First-principles data

Q: What does r2SCAN+rVV10 give for Ba-doped tetragonal (P42/nmc) ZrO2 with Ba on 3.12% of cation sites and compensating vacancies on 1.56% of O sites (epitaxially strained to the (111) plane of the polar phase at +3% biaxial strain, in its own lowest-energy orientation, single Zr31BaO63 SQS) (remark: the tetragonal cell is distorted, and is tetragonal only on average)?
A: The crystal density is 5.885 g/cc and the effective frequency of the polar lattice vibrations is 230 cm-1.

Task: estimate the rev-vdW-DF2 result for solid Er(C11H20NO2)3 (C11H20NO2 has SMILES COCCN=C(C)C=C([O-])C(C)(C)C) (molecular crystal, space group P-1, 2 formula units per primitive cell).
Answer: ρ_calc 1.415 g/cc

Task: estimate the r2SCAN+rVV10 result for HfO2 (polar orthorhombic, Pca2_1) with Sc on 6.25% of cation sites and O-site vacancies of which 1.56% of O sites are compensating and 3.12% uncompensated (stress-free, Hf30Sc2O61 SQS supercell, one configuration).
Answer: crystal density 10.099 g/cc and effective frequency of the polar lattice vibrations 314 cm-1

Task: estimate the r2SCAN+rVV10 result for polar orthorhombic (Pca21) ZrO2 with Sr on 9.38% of the cation sites and compensating vacancies on 4.69% of the O sites (stress-free, one quasi-random Zr29Sr3O61 cell).
Answer: crystal density 5.776 g/cc and effective frequency of the polar lattice vibrations 273 cm-1

Task: estimate the r2SCAN+rVV10 result for Ce-doped polar orthorhombic (Pca2_1) ZrO2 with Ce on 6.25% of cation sites, the dopants filling adjacent cation planes normal to the polar phase's c axis in turn (unstrained Zr30Ce2O64 supercell).
Answer: crystal density 6.098 g/cc and effective frequency of the polar lattice vibrations 296 cm-1

Q: What does r2SCAN+rVV10 give for monoclinic (P21/c) ZrO2 with La on 3.12% of the cation sites and Cl on 1.56% of the anion sites (stress-free, one quasi-random Zr31LaO63Cl cell)?
A: The crystal density is 5.863 g/cc and the effective frequency of the polar lattice vibrations is 336 cm-1.

Q: What does GGA-PBEsol give for randomly placed interstitial C atoms in Ta (Im-3m) (12.0 per 100 lattice sites)?
A: The crystal density is 16.4 g/cc and the (V − V_perfect)/V_perfect at equal number of lattice sites (uncertainty ≥ 0.5 pp) is 5.6 %.

Q: What does r2SCAN+rVV10 give for wurtzite GaN with Zn on 4.17% of the cation sites and Ti on 4.17% of the cation sites (stress-free, one quasi-random Ga44Zn2Ti2N48 cell)?
A: The crystal density is 6.034 g/cc, the effective polar phonon wavenumber perpendicular to c is 549 cm-1 and the effective frequency of polar phonons polarized along c is 524 cm-1.

Q: What does r2SCAN+rVV10 give for monoclinic (P21/c) HfO2 (clamped to the polar phase's (111) plane at +1% biaxial strain, in its own lowest orientation)?
A: The crystal density is 10.689 g/cc and the effective frequency of the polar lattice vibrations is 343 cm-1.

Task: estimate the r2SCAN+rVV10 result for the P21/c monoclinic phase of Hf0.5Zr0.5O2 with Co dopants at 6.25% of cation sites and charge-neutralizing O vacancies at 3.12% of sites (stress-free, Hf15Zr15Co2O62 SQS supercell, one configuration).
Answer: crystal density 7.742 g/cc and effective frequency of the polar lattice vibrations 347 cm-1

Task: estimate the r2SCAN+rVV10 result for Ga-doped tetragonal (P42/nmc) ZrO2 with Ga on 12.5% of cation sites and compensating vacancies on 3.12% of O sites (epitaxially strained to the (111) plane of the polar phase at +2% biaxial strain, in its own lowest-energy orientation, single Zr28Ga4O62 SQS) (remark: the tetragonal cell is distorted, and is tetragonal only on average).
Answer: crystal density 5.831 g/cc and effective frequency of the polar lattice vibrations 259 cm-1

Task: estimate the rev-vdW-DF2 result for solid Rh2(cod)2Cl2 (crystalline molecular solid, P21/c symmetry, primitive-cell Z = 4).
Answer: ρ_calc 2.030 g/cc and lattice parameter along the unique axis 25.164 Å